At the optPBE-vdW level, monoclinic CrNb<sub>2</sub>CN<sub>2</sub> in Pm shows a density of states within about 0.4 eV of the Fermi level of 0.389 states/eV per atom.
At the hybrid DFT (HSE06) level, trigonal GeSn<sub>2</sub> in P3m1 (+3% uniaxial strain along [0001]) shows a density of states within about 0.4 eV of the Fermi level of 0.089 states/eV per atom, an energy relative to the unstrained cell of 7.787 meV/atom and a uniaxial stress, positive in tension of 2.678 GPa.
According to hybrid DFT (HSE06), monoclinic Mg-Pd-Ag-Au compound Mg<sub>3</sub>Pd<sub>6</sub>Ag<sub>2</sub>Au in C2/m has a density of states within about 0.4 eV of the Fermi level of 0.213 states/eV per atom.
At the DFT (LDA) level, tetragonal Ti-Zr-Zn compound TiZr<sub>2</sub>Zn<sub>3</sub> in P4/mmm shows a density of states within about 0.4 eV of the Fermi level of 0.663 states/eV per atom.
At the WC level, Zr5TiSn2 in I4/mmm shows a density of states within about 0.4 eV of the Fermi level of 1.312 states/eV per atom.
At the rVV10 level, orthorhombic ordered Ti<sub>3</sub>Te<sub>0.5</sub>Se<sub>1.5</sub> in Amm2 shows a density of states within about 0.4 eV of the Fermi level of 0.733 states/eV per atom, a shear modulus (Hill average) of 33.03 GPa, a Young's modulus (Hill average) of 82.09 GPa, a highest zone-centre vibration of the computed cell of 313.8 cm⁻¹, an energy of mixing from Ti3Te2 and Ti3Se2 in the I4/mmm structure of 4.719 meV/atom and a Poisson's ratio (Hill average) of 0.242.
According to r²SCAN+SOC, monoclinic Hf-Pt-Zn compound HfPtZn in P2<sub>1</sub>/m has a density of states within about 0.4 eV of the Fermi level of 0.385 states/eV per atom.
According to WC, monoclinic lutetium scandium sulfide LuSc<sub>2</sub>S<sub>4</sub> in C2/m has a density of states within about 0.4 eV of the Fermi level of 0.313 states/eV per atom.
At the DFT (r2SCAN) level, Sc4TiVNi6 in C2/m (at 5 GPa) shows a density of states within about 0.4 eV of the Fermi level of 0.735 states/eV per atom.
According to LAK, monoclinic ReMo<sub>2</sub>S<sub>5</sub>Te in Cm has a density of states within about 0.4 eV of the Fermi level of 0.301 states/eV per atom.
According to DFT (LDA), rhombohedral ZnSn<sub>5</sub>S<sub>3</sub>Se<sub>3</sub> in R3 (on the lattice of Cd5ZnS3Se3) has a density of states within about 0.4 eV of the Fermi level of 0.338 states/eV per atom.
At the DFT-PBEsol level, monoclinic Sc-V-Pd compound Sc<sub>2</sub>VPd<sub>3</sub> in P2/m shows a density of states within about 0.4 eV of the Fermi level of 0.901 states/eV per atom, a spin polarisation near the Fermi level of 28.52 %, a highest zone-centre vibration of the computed cell of 245.7 cm⁻¹ and a largest spin moment on one atom of 2.210 μB.
At the DFT-PBEsol level, orthorhombic Mg-Hf-Cu-Zn compound MgHfCuZn in Imm2 shows a density of states within about 0.4 eV of the Fermi level of 0.366 states/eV per atom.
According to DFT (r2SCAN), tetragonal Ta-Mn-Ga compound TaMn<sub>2</sub>Ga in P4/mmm has a density of states within about 0.4 eV of the Fermi level of 0.622 states/eV per atom, a spin polarisation near the Fermi level of -10.20 % and a largest spin moment on one atom of 2.132 μB.
At the DFT (LDA) level, NiCu4 in C2/m shows a density of states within about 0.4 eV of the Fermi level of 0.550 states/eV per atom.
At the GAM level, orthorhombic AlInB<sub>2</sub>Sb<sub>2</sub>P<sub>2</sub> in Pmm2 shows a density of states within about 0.4 eV of the Fermi level of 0.301 states/eV per atom.
At the DFT (r2SCAN) level, orthorhombic Ba<sub>2</sub>Zn<sub>2</sub>SiPb in Amm2 shows a density of states within about 0.4 eV of the Fermi level of 0.338 states/eV per atom.
According to DFT (r2SCAN), trigonal palladium indium antimonide Pd<sub>9</sub>InSb<sub>2</sub> in P-3m1 (+4.5% shear strain between [0001] and [1-100]) has a density of states within about 0.4 eV of the Fermi level of 0.358 states/eV per atom, an energy relative to the unstrained cell of 4.787 meV/atom and a shear stress of 2.027 GPa.
At the hybrid DFT (HSE06) level, Ta3Li2 in I4/mmm shows a density of states within about 0.4 eV of the Fermi level of 0.572 states/eV per atom.
According to hybrid DFT (HSE06), tetragonal Fe-Co-Sn compound Fe<sub>3</sub>CoSn<sub>8</sub> in P422 (remark: doubtful: the cell isn't fully relaxed) has a density of states within about 0.4 eV of the Fermi level of 0.335 states/eV per atom, a spin polarisation near the Fermi level of -5.70 % and a largest spin moment on one atom of 3.203 μB.
According to r²SCAN+SOC, trigonal zirconium titanium hafnium nitride ZrTi<sub>4</sub>HfN<sub>6</sub> in P3m1 has a density of states within about 0.4 eV of the Fermi level of 0.381 states/eV per atom.
At the r²SCAN-L level, Ca3LaAl8 in P3m1 shows a density of states within about 0.4 eV of the Fermi level of 0.515 states/eV per atom.
According to DFT-PBEsol, monoclinic Co-Cu compound CoCu<sub>5</sub> in P2/m has a density of states within about 0.4 eV of the Fermi level of 0.812 states/eV per atom, a spin polarisation near the Fermi level of -57.44 %, a highest zone-centre vibration of the computed cell of 277.4 cm⁻¹ and a largest spin moment on one atom of 1.249 μB.
According to DFT-PBEsol, hexagonal Co-Cu compound CoCu in P6<sub>3</sub>/mmc has a density of states within about 0.4 eV of the Fermi level of 1.025 states/eV per atom, a spin polarisation near the Fermi level of -63.83 % and a largest spin moment on one atom of 1.596 μB.